Task: estimate the r2SCAN result for tetragonal BeLi$_2$GeO$_4$ (space group I$\bar{4}$, tetragonal).
Answer: quadrupole coupling size (Ge) 3.41 MHz, highest NQR line (Ge) 0.569 MHz, field gradient Vzz (O) 8.82 ×10²¹ V/m², field gradient's asymmetry (O) 0.33, quadrupole coupling size (O) 5.46 MHz and highest NQR line (O) 1.60 MHz

Task: estimate the r2SCAN result for tetragonal ZnRu$_2$Hf$_3$ (space group P4/mmm, tetragonal).
Answer: quadrupole coupling size (Zn) 8.87 MHz and highest NQR line (Zn) 2.66 MHz

Task: estimate the r2SCAN+U result for NaNpTaO6 (space group P-31c).
Answer: quadrupole coupling size (Ta) 938 MHz, highest NQR line (Ta) 201 MHz, field gradient Vzz (O) 2.42 ×10²¹ V/m², field gradient's asymmetry (O) 0.78, quadrupole coupling size (O) 1.50 MHz and highest NQR line (O) 0.412 MHz

Q: What does r2SCAN give for orthorhombic Cu$_2$MgSr (space group Pmmn, orthorhombic)?
A: The quadrupole coupling size (Mg) is 10.1 MHz, the highest NQR line (Mg) is 2.97 MHz, the field gradient Vzz (Cu) is 3.84 ×10²¹ V/m², the field gradient's asymmetry (Cu) is 0.16, the quadrupole coupling size (Cu) is 20.4 MHz and the highest NQR line (Cu) is 10.2 MHz.

Q: What does r2SCAN+U give for monoclinic MnCu$_2$LiCl$_6$ (space group C2/c, monoclinic)?
A: The quadrupole coupling size (Cu) is 50.0 MHz, the highest NQR line (Cu) is 26.1 MHz, the field gradient Vzz (Mn) is 0.32 ×10²¹ V/m², the field gradient's asymmetry (Mn) is 0.15, the quadrupole coupling size (Mn) is 2.58 MHz and the highest NQR line (Mn) is 0.771 MHz.

Q: What does r2SCAN give for monoclinic Ac$_2$CN$_2$S$_2$ (space group C2/m, monoclinic)?
A: The quadrupole coupling size (N) is 0.599 MHz, the highest NQR line (N) is 0.461 MHz, the field gradient Vzz (S) is -0.47 ×10²¹ V/m², the field gradient's asymmetry (S) is 0.03, the quadrupole coupling size (S) is 0.783 MHz and the highest NQR line (S) is 0.392 MHz.

Task: estimate the r2SCAN result for tetragonal AlRh$_2$TiLa (space group I$\bar{4}$m2, tetragonal).
Answer: quadrupole coupling size (Ti) 14.0 MHz, highest NQR line (Ti) 2.99 MHz, field gradient Vzz (Rh) 11.5 ×10²¹ V/m², field gradient's asymmetry (Rh) 0.54, field gradient Vzz (Al) 0.10 ×10²¹ V/m² and field gradient's asymmetry (Al) 0.00

Q: What does r2SCAN give for Y5Ru2In (space group I4/mcm)?
A: The quadrupole coupling size (In) is 15.4 MHz and the highest NQR line (In) is 2.57 MHz.